{"compound": "intermetallic Sr₂IrGa₂", "space_group": "C2/m", "system": "V_{Sr}⁰ (next to 5 Ga and 3 Ir), 30-atom cell, from the pure elements", "method": "PET-OMat-S (machine-learned potential)", "ΔEf [eV]": 2.0}
{"compound": "intermetallic AuCu₅Sn₃Bi₃", "space_group": "P3m1", "system": "V_{Cu}⁰ (site 4 of 5), 36-atom cell, from the pure elements", "method": "GGA-PBEsol", "ΔEf [eV]": 0.4}
{"compound": "molybdenum boride (MoB)", "space_group": "P2₁/m", "method": "r²SCAN", "density of states within about 0.4 eV of the Fermi energy [states/eV per atom]": 0.414}
{"compound": "Y4IrIn", "space_group": "F-43m", "system": "Co substituting for Ir, 1 in 4", "method": "r²SCAN", "length of lattice vector a [angstrom]": 13.65, "mean dopant–neighbour distance over the 6 closest atoms [angstrom]": 2.784, "change in average atomic volume [%]": -0.876}